{"formula": "Ge2InGaTe5", "sg": "P3m1, No. 156", "xc": "rev-vdW-DF2", "mass per unit volume [g/cm3]": 6.332, "mean nearest-neighbour (NN) spacing [angstrom]": 2.885, "unit-cell edge length a [angstrom]": 4.193, "unit-cell edge length c [angstrom]": 16.67, "average nearest-neighbor distance at the 6-coordinate In site [angstrom]": 3.015}